Simulation summary

compound & method & remark & thermochemical reaction threshold ΔE(0 K) [eV] \\
\hline
the gas-phase ion-pair formation e⁻ + WF(NH2) → W(NH2)⁺ + F⁻ + e⁻ & PBE0-D3(BJ)//ωB97X-D3(BJ) & not checked against measurements; a ground state's spin is unsure & 9.35 \\
the gas-phase dissociative ionization e⁻ + MoCp(NO) → MoCp⁺ + NO + 2 e⁻ & PBE0-D3(BJ)//ωB97X-D3(BJ) & not checked against measurements; a ground state's spin is unsure & 9.29 \\